Calculated properties

- ZrN(100) slab, initially bare, with S surface coverage of 7.2 atoms per square nanometre, cell area 0.84 nm²: r2SCAN+rVV10 (remark: a rebuilt layer, which a real surface needn't reach; from a provisional projection; the slab may be too thin) mean S-Zr ICOHP (added S bonded to 3 Zr) -3.52 eV, mean S-Zr bond order ICOBI (added S bonded to 3 Zr) 0.67